Simulation summary

transition-state theory on HSE06-D3(BJ)//r²SCAN+rVV10 with a CCSD(T) cluster correction run on Si(100)-(2×1), with one Cl on each dimer atom, etch step (*Si)2SiCl2 + HCl(g) → (*Si)SiCl3 + *SiH (HCl breaking the Si-Si back bond; once the site has reacted with 1 Cl2), 1.18 nm² cell (remark: r2SCAN+rVV10 missed its lab check on barriers; includes the strain of a crowded layer) finished: log10 of the pseudo-first-order rate constant in s⁻¹ per free site, from the gas at 1 Torr and 25 °C = -26.7, log10 of the pseudo-first-order rate constant in s⁻¹ per free site, from the gas at 1 Torr and 250 °C = -14.2, log10 of the pseudo-first-order rate constant in s⁻¹ per free site, from the gas at 1 Torr and 600 °C = -7.4, log10(k/s⁻¹) from the adsorbed state at 25 °C = -20.4, log10(k/s⁻¹) from the adsorbed state at 250 °C = -7.0
transition-state theory on HSE06-D3(BJ)//r²SCAN+rVV10 run on amorphous SiO2 with a surface OH density of 4.1 nm⁻², etch step (*O)Si(OH)3 + H2O(g) → *OH + Si(OH)4(g) (H2O breaking the last Si-O back bond; once the site has reacted with 2 H2O), initial d(Si-O) = 1.61, 1.61, 1.63, 1.65 Å at the reacting Si, 1.63 Å bond broken, cell area 1.45 nm² (remark: r2SCAN+rVV10 missed its lab check on barriers; one patch of a glass that a learned potential made; one site of one small amorphous model; the surface is metastable, as it has a lower form) finished: common logarithm of the rate in s⁻¹ per empty site for crossing the barrier from the gas at 1 Torr and 250 °C = -7.4, common logarithm of the rate in s⁻¹ per empty site for crossing the barrier from the gas at 1 Torr and 600 °C = -3.6, log10(k/s⁻¹) for barrier crossing from the adsorbed state at 25 °C = -14.8, log10(k/s⁻¹) for barrier crossing from the adsorbed state at 250 °C = -3.4, log10(k/s⁻¹) for barrier crossing from the adsorbed state at 600 °C = 2.5